Computed values

Crystal  Symmetry  Functional  Cell volume per atom [Å³/atom]
Y$_6$FeGe$_2$  P$\bar{6}$2m, No. 189  r2SCAN  25.7
Ba$_2$AuAl$_4$Ge$_3$  P$\bar{4}$m2, No. 115  r2SCAN  22.8